schafarzikite-type NiSb2O4 (210), SbO2 (out of Ni2Sb2O4) termination above SbO2, SbO (out of SbO2), O, Ni2Sb2, O, O, 2 O (out of SbO2), 2 O (out of SbO2), Ni2Sb2O2 (out of Ni2Sb2O4) and SbO2, from the bulk band edges | r2SCAN+U | IP 6.76 eV
ZnxCd1−xS (x = 0.491) [F-43m], random alloy | hybrid DFT (HSE06) | computed E_gap with SO coupling 2.55 eV | computed bandgap bowing coefficient b 0.63 eV
NbPt2Zn (001) [P4/mmm], half a plane of Zn termination above Pt | DFT (r2SCAN) | work function Φ 4.29 eV
Ag2SbBS4 (110) [Pmn2_1], Sb termination above S, from the bulk band edges | hybrid DFT (HSE06) | CBM depth below vacuum 3.75 eV